Simulation summary

Task: estimate the r2SCAN ΔSCF on HSE06 geometries result for an O atom (bonded to 2 Al at 1.77 to 1.78 Å and 1 Ga at 1.83 Å; 2.4 Å from the defect's centre; 0.2 Å into the amorphous Al2O3 from the interface) at an O vacancy (charge 0; 1.9 Å into the amorphous Al2O3 from the interface) in a stack of a-Al2O3 on a-InGa3Zn2O8 (remark: atoms' shifts narrowly missed their lab check; one small model of the interface).
Answer: core-level O 1s binding-energy shift (relative to the mean line inside the amorphous Al2O3 without the defect) -0.04 eV

Q: What does r2SCAN+rVV10 give for a single adsorbed titanium atom on (110)-oriented molybdenum strained 3% in biaxial tension?
A: The distance to the nearest Mo atom (at the easiest hop's saddle) is 2.46 Å, the height above the clean surface's outermost atom (at the easiest hop's saddle) is 1.93 Å, the Bader charge (at the easiest hop's saddle) is 0.74 e and the magnitude of its Hirshfeld spin moment (at the easiest hop's saddle) is 1.14 μB.

Task: estimate the harmonic transition-state theory on rev-vdW-DF2 result for the surface reaction Ni(tmeda)Cl2(a) + AlH3(a) → Ni(tmeda)Cl(a) + AlH3Cl(a) on a slab of Al-terminated NiAl(100) (tmeda: tetramethylethylenediamine) (remark: this method missed its lab check on barriers).
Answer: log10 of the forward rate constant in s⁻¹ (200 °C, per site at unit coverages) 7.4, log10 of the forward rate constant in s⁻¹ (300 °C, per site at unit coverages) 8.5, log10 of the forward rate constant in s⁻¹ (400 °C, per site at unit coverages) 9.2 and log10 of the backward rate constant in s⁻¹ (300 °C, per site at unit coverages) 7.0

Q: What does HSE06 on r2SCAN geometries give for a Zn atom (bonded to 4 O; 2.68 Å from the defect) at interstitial H (charge -1; as H on metal; nearest metals In at 1.8 Å, In at 1.9 Å, Zn at 2.7 Å, Zn at 3.4 Å and In at 3.4 Å) in amorphous In-Ga-Zn oxide (In:Ga:Zn = 5:1:3) (remark: such values missed their lab check; a learned potential made the glass; usually not the lowest form at this charge; includes a lasting rearrangement of the glass)?
A: The quadrupole coupling C_Q of ⁶⁷Zn is 17.9 MHz.